Simulation summary

compound & space group & theory & calculated band gap [eV] & measured \\
\hline
SrIBr2 & C2/m & r2SCAN+rVV10 & 2.0 & - \\
AgAlSe4Sn & I-4 & r2SCAN+rVV10 & 1.6 & AgAlSe4Sn (tetragonal): band gap = 1.85 eV \\
CaMnSe2 & P3m1 & DFT-HSE06 & 2.9 & - \\
Cu6SiZn & P-6m2 & DFT-r2SCAN & 0.0 & - \\